CuPSe in Pnma, Zn<sub>Cu</sub> defect, 1 of 8 replaced; PBEsol; density of electronic states g(E) within roughly 0.4 eV on either side of the Fermi level 0.211 states/eV per atom
La3Rh2In3 in P31m; r2SCAN+D3(BJ)-ATM+SOC; density of electronic states g(E) within roughly 0.4 eV on either side of the Fermi level 0.712 states/eV per atom
tin silicide SnSi<sub>6</sub> in C2/m, Si<sub>i</sub><sup>0</sup> defect, 42-atom host supercell; HSE06; computed energy gap between occupied and unoccupied states 0.000 eV
TiNb3 in Fm-3m, neutral Nb vacancy (next to 4 Nb and 4 Ti), 32-atom cell; LDA; density of electronic states g(E) within roughly 0.4 eV on either side of the Fermi level 1.546 states/eV per atom